DFT results

lanthanum nickel boride (LaNi₃B₂) (space group P6/mmm, no. 191) was studied in r²SCAN, where its shear modulus equals 60 GPa and its Young's modulus equals 161 GPa.
Within r²SCAN, AgLuS2 (space group P21/c) is found to have a shear modulus of 27 GPa and a Young's modulus of 71 GPa.
Within r²SCAN, sodium copper antimonide (NaCuSb) (space group P6₃/mmc, no. 194) is found to have a shear modulus of 15 GPa and a Young's modulus of 40 GPa.
Zr₂Zn intermetallic (space group I4/mmm, no. 139) was studied in PBE, where its shear modulus equals 36 GPa and its Young's modulus equals 95 GPa.
Within r2SCAN+rVV10, B2O3 (space group Cmcm) (no spin) is found to have a shear modulus of 47.3 GPa and a Young's modulus of 113 GPa. Experimentally, B2O3 (amorphous) has a shear modulus of 6.8 GPa (glass, listed for glass transition range) and a Young's modulus of 17.4 GPa (293 K).
Within r2SCAN+rVV10, barium nickel carbide (BaNiC₂) (space group I4̄m2, no. 119) is found to have a shear modulus of 21 GPa and a Young's modulus of 58 GPa.
Li₆AlMoO₇F (space group F4̄3m, no. 216) was studied in r²SCAN, where its shear modulus equals 108 GPa and its Young's modulus equals 268 GPa.
Within r²SCAN, cerium nickel phosphide (CeNiP) (space group P6₃/mmc, no. 194) is found to have a shear modulus of 64 GPa and a Young's modulus of 161 GPa.
BaZr₂N₃I (space group P4/nmm, no. 129) was studied in r2SCAN+rVV10, where its shear modulus equals 43 GPa and its Young's modulus equals 103 GPa.
YCoGa intermetallic (space group Pnma, no. 62) (NM calculation) was studied in r²SCAN, where its shear modulus equals 27 GPa and its Young's modulus equals 75 GPa.
IrZn intermetallic (space group P6₃/mmc, no. 194) was studied in r²SCAN, where its shear modulus equals 90 GPa and its Young's modulus equals 240 GPa.
Within r²SCAN, Tl₂TeCl₆ (space group Fm3̄m, no. 225) is found to have a shear modulus of 8 GPa and a Young's modulus of 22 GPa.
Within r²SCAN, TaIr3Ge4 (space group Pm) (no spin) is found to have a shear modulus of 66 GPa and a Young's modulus of 176 GPa.
ordered ThSe₁.₅S₀.₅ (space group Pmc2₁, no. 26) was studied in r2SCAN+rVV10, where its shear modulus equals 38 GPa and its Young's modulus equals 100 GPa.
tungsten nickel silicide (WNiSi) (space group Cmcm, no. 63) (NM calculation) was studied in r²SCAN, where its shear modulus equals 161 GPa and its Young's modulus equals 408 GPa.
rubidium gadolinium ruthenium phosphide (RbGdRu₄P₄) (space group P4/mmm, no. 123) was studied in r²SCAN, where its shear modulus equals 54 GPa and its Young's modulus equals 133 GPa.